When a substitutional N impurity at the O site in quartz-type germanium(IV) oxide (spin-polarized, total moment 1 μB at charge state +2 and 2 μB at charge state +1, not the lowest-energy structure but a metastable one at charge state +1) is calculated with DFT (r2SCAN) (remark: it has rearranged away from the named sites; the same atoms are lower as another defect; this method missed its lab check), the (+2/+1) double donor level above the valence band is 1.73 eV and the (+2/+1) double donor level below the conduction band is 2.49 eV.
When the vacancy-N pair (V_{Zn}–N_{O}) in indium gallium zinc oxide (P2/m) (ordered cations, on the O site with 3 In + 1 Zn neighbours (mean 2.12 Å), after electron capture on the O site with 2 Ga + 2 Zn neighbours (mean 1.99 Å), spin 0 μB at +3 and 1 μB at +2) is calculated with hybrid DFT (HSE06) (remark: it has rearranged away from the named sites; the same atoms are lower as another defect), the (+3/+2) triple donor level above the valence band is 1.63 eV and the (+3/+2) triple donor level below the conduction band is 1.39 eV.
When the C-C pair (C_{Si}–C_{Si}) in β-carborundum (lowest-energy structure taken separately for each charge) is calculated with hybrid DFT (HSE06) (remark: not checked against measurements), the (+2/+1) double donor level above the valence band is 0.19 eV, the ∂(ε(+2/+1) − E_VBM)/∂P is -5 meV/GPa and the linear pressure coefficient of E_CBM − ε(+2/+1) is 2 meV/GPa.
We ran DFT (r2SCAN) on Au on Zr's site in monoclinic ZrO2 (P21/c) (net spin 1 μB at charge -4 and 0 μB at charge -5) (remark: it has rearranged away from the named sites; one charge is never the lowest (negative U); an unsure charge correction; this method missed its lab check) and found that its (-4/-5) transition level above the valence band is 3.19 eV and its (-4/-5) transition level below the conduction band is 0.96 eV.
When the Mg-C pair (Mg_{B}–C_{N}) in c-boron nitride (lowest-energy structure taken separately for each charge) is calculated with DD-r2SCAN (remark: not checked against measurements), the (0/-1) acceptor level above the valence band is 1.83 eV, the ∂(ε(0/-1) − E_VBM)/∂P is 5 meV/GPa and the linear pressure coefficient of E_CBM − ε(0/-1) is -2 meV/GPa.
We ran HSE06 + a hydrogenic model with r2SCAN's band mass on Mg on In's site in InAl3As4 (P-43m) (an ordered alloy) (remark: not checked against measurements) and found that its (0/-1) acceptor level above the valence band is 0.09 eV and its (0/-1) acceptor level below the conduction band is 2.07 eV.
When interstitially incorporated Mo in amorphous MgAl2O4 (average of the lowest-energy sites of the cells) is calculated with HSE06 on r2SCAN geometries (remark: not checked against measurements; a learned potential made the glass), the (+4/+3) transition level above the valence band is 2.24 eV, the (+3/+2) triple donor level above the valence band is 3.28 eV, the (+2/+1) double donor level above the valence band is 3.57 eV and the (+1/0) donor level above the valence band is 4.37 eV.
We ran G0W0 from r2SCAN + r2SCAN relaxation energies on a substitutional vanadium impurity at the Zr site in zirconium(IV) silicate (I4_1/amd) (remark: less sure for a partly filled d or f shell; the host's gap may be too narrow; not converged with the cell's size; not checked against measurements) and found that its (+1/0) donor level above the valence band is 1.91 eV.
We ran hybrid DFT (HSE06) on the O-B pair (O_{N}–B_{Si}) in beta-trisilicon tetranitride (P6_3/m) (N site in a shell of 3 Si, mean radius 1.74 Å, charge states -1 and -2 with net moments of 1 μB and 0 μB respectively, the -1 state being metastable) (remark: one charge is never the lowest (negative U); the pair isn't bound at some charges) and found that its (-1/-2) double acceptor level above the valence band is 4.07 eV and its (-1/-2) double acceptor level below the conduction band is 1.69 eV.
When oxygen interstitial (O_i) in amorphous Ga-Zn oxide with Ga:Zn = 2:1 (at a site where it rests at charge 0 as a peroxide ion, with O bonded to Ga at 1.89 Å, Ga at 2.00 Å, Zn at 2.45 Å, and O bonded to Zn at 1.97 Å, Ga at 2.07 Å) is calculated with DFT (r2SCAN) (remark: a learned potential made the glass; not checked against measurements, and a related check on crystals missed; one site in one model), the (0/-2) transition level above the valence band is 0.77 eV.
When a Si interstitial defect in ordered GeSe0.75S0.25 (P-1) (alloy with an ordered atomic arrangement) is calculated with hybrid DFT (HSE06) (remark: a charge may not be stable; a lower state may be missing; this method missed its lab check), the (+4/+2) transition level above the valence band is 0.11 eV and the (+4/+2) transition level below the conduction band is 1.35 eV.
We ran r2SCAN+rVV10 with HSE06 band edges on a Cr interstitial defect in α-diarsenic triselenide (remark: a lower state may be missing; less sure for a partly filled d or f shell; a charge may not be stable) and found that its (+3/+2) triple donor level above the valence band is 0.04 eV, its (+3/+2) triple donor level below the conduction band is 1.96 eV, its (-1/-2) double acceptor level above the valence band is 1.59 eV, its (-1/-2) double acceptor level below the conduction band is 0.41 eV, its (-2/-3) triple acceptor level above the valence band is 1.78 eV and its (-2/-3) triple acceptor level below the conduction band is 0.22 eV.
We ran r2SCAN+rVV10 on substitutional Lu on the Mo site in freestanding 2H-MoS2 monolayer (remark: such values missed their lab check) and found that its (+1/0) donor level above the valence band is -0.17 eV, its (+1/0) donor level below the conduction band is 1.94 eV, its ε(+1/0) vs. vacuum is -6.33 eV, its (0/-1) acceptor level above the valence band is 0.76 eV, its (0/-1) acceptor level below the conduction band is 1.01 eV and its ε(0/-1) vs. vacuum is -5.40 eV.
When Hf on Al's site next to La on Al's site in α-Al2O3 (R-3c) (in its lowest form at each charge) is calculated with DD-r2SCAN (remark: not checked against measurements), the (+1/0) donor level above the valence band is 7.78 eV, the ∂(ε(+1/0) − E_VBM)/∂P is 11 meV/GPa and the linear pressure coefficient of E_CBM − ε(+1/0) is 39 meV/GPa.
When C on Se's site in rock-salt PbSe (Fm-3m) is calculated with r2SCAN+rVV10 with HSE06 band edges + a hydrogenic model with r2SCAN's band mass (remark: spin-orbit coupling matters here, and is left out; this method missed its lab check), the (0/-1) acceptor level above the valence band is 0.00 eV, the (0/-1) acceptor level below the conduction band is 0.72 eV, the (-1/-2) double acceptor level above the valence band is 0.00 eV and the (-1/-2) double acceptor level below the conduction band is 0.72 eV.
When the vacancy-B pair (V_{Ge}–B_{Ge}) in zinc-blende Si0.5Ge0.5 (ordered alloy, total magnetic moment 1 μB for q = 0 and 0 μB for q = -1) is calculated with hybrid DFT (HSE06) (remark: the same atoms are lower as another defect; the spin is unsure), the (0/-1) acceptor level above the valence band is 0.40 eV and the (0/-1) acceptor level below the conduction band is 0.69 eV.
We ran DD-RSH-CAM on a Ta interstitial defect in w-aluminium nitride (remark: a lower state may be missing; spin-orbit coupling matters here, and is left out; less sure for a partly filled d or f shell; a charge may not be stable; this method missed its lab check) and found that its (-1/-2) double acceptor level above the valence band is 6.18 eV and its (-1/-2) double acceptor level below the conduction band is 0.22 eV.
When the Cu-Ca pair (Cu_{i}–Ca_{Hf}) in monoclinic hafnium(IV) oxide (P2_1/c) (lowest-energy structure taken separately for each charge) is calculated with DD-r2SCAN (remark: not checked against measurements), the (0/-1) acceptor level above the valence band is 3.71 eV, the ∂(ε(0/-1) − E_VBM)/∂P is 10 meV/GPa and the linear pressure coefficient of E_CBM − ε(0/-1) is -2 meV/GPa.
When a Pd interstitial defect in zinc-blende ZnS is calculated with r2SCAN with HSE06 band edges (remark: a lower state may be missing; less sure for a partly filled d or f shell; a charge may not be stable; the host's gap may be too narrow), the (+2/+1) double donor level above the valence band is 0.25 eV and the (+2/+1) double donor level below the conduction band is 3.13 eV.
We ran hybrid DFT (HSE06) on a substitutional Si impurity at the P site in ordered In0.5Al0.5P (P-4m2) (remark: not checked against measurements) and found that its (0/-1) acceptor level above the valence band is 0.63 eV and its (0/-1) acceptor level below the conduction band is 1.64 eV.
We ran DFT (r2SCAN) on a substitutional Re impurity in carbon (Fd-3m) (spin magnetic moments of 2 and 1 μB in charge states +1 and 0, respectively) (remark: this method missed its lab check) and found that its (+1/0) donor level above the valence band is 1.14 eV and its (+1/0) donor level below the conduction band is 3.22 eV.
We ran DD-RSH-CAM on interstitial Pt in Dy2O3 (Ia-3) (remark: a lower state may be missing; spin-orbit coupling matters here, and is left out; less sure for a partly filled d or f shell; the host's gap may be too wide; this method missed its lab check) and found that its (+2/0) transition level above the valence band is 3.40 eV, its (+2/0) transition level below the conduction band is 3.32 eV, its (0/-2) transition level above the valence band is 4.94 eV and its (0/-2) transition level below the conduction band is 1.79 eV.
When interstitial Ni in 2H-MoTe2 (P63/mmc) is calculated with hybrid DFT (HSE06) (remark: a lower state may be missing; less sure for a partly filled d or f shell; a charge may not be stable; this method missed its lab check), the (0/-1) acceptor level above the valence band is 1.14 eV and the (0/-1) acceptor level below the conduction band is 0.07 eV.
We ran r2SCAN+rVV10 on substitutional Ta on the Se site in freestanding 2H-WSe2 monolayer (remark: such values missed their lab check) and found that its (+1/0) donor level above the valence band is 0.92 eV, its (+1/0) donor level below the conduction band is 0.78 eV, its ε(+1/0) vs. vacuum is -4.42 eV, its (0/-1) acceptor level above the valence band is 1.70 eV, its (0/-1) acceptor level below the conduction band is 0.00 eV and its ε(0/-1) vs. vacuum is -3.64 eV.